Within r2SCAN+rVV10, a slab model of the orthorhombic Pca21 Hf0.5Zr0.5O2 (011) surface (free-standing, 12 cation layers) (polar axis c, Hf and Zr in alternate planes, bare) (remark: not checked against measurements; it may have no barrier to the lower form; only metastable) is found to have a vacuum level (VL) offset of the +P face with respect to the −P face of -2.99 eV.
a free-standing (101) film of 5 cation layers cut from polar orthorhombic (Pca21) HfO2 (polar axis c, bare) was studied in PBEsol on r2SCAN+rVV10 geometries (remark: not checked against measurements; it may have no barrier to the lower form; only metastable), where its vacuum level (VL) offset of the +P face with respect to the −P face equals -1.49 eV.
a slab model of the orthorhombic Pca21 ZrO2 (011) surface (free-standing, 8 cation layers) (polar axis c, with 1 × (3 O replaced by 2 N) on each face per 38 Å² cell) was studied in LDA on r2SCAN+rVV10 geometries (remark: not checked against measurements), where its vacuum level (VL) offset of the +P face with respect to the −P face equals -0.50 eV.
an isolated ZnO(0001) slab of 6 cation planes built from the P6_3mc wurtzite phase (2×2 cell, with 4 × (OH⁻ added on the positive face and H⁺ added on the negative face) per 36 Å² cell) was studied in r2SCAN on r2SCAN+rVV10 geometries (remark: not checked against measurements; unsure, as the film's gap is nearly or fully closed in r2SCAN+rVV10; without spin, though a triplet is lower in r2SCAN+rVV10; some molecules are loosely bound and turn easily; sensitive to the arrangement of H), where its vacuum level (VL) offset of the +P face with respect to the −P face equals -0.03 eV.